Calculated properties

trigonal Ta2BaO6 (P-31m), -0.8% biaxial strain in the (0001) plane
functional: DFT-r2SCAN
elastic strain energy: 1.966 meV per atom
mean in-plane stress (negative in compression): -2.355 GPa

Pb2HfTiO6 (R3)
functional: DFT-r2SCAN
hole effective mass (harmonic mean over directions): 0.643 m0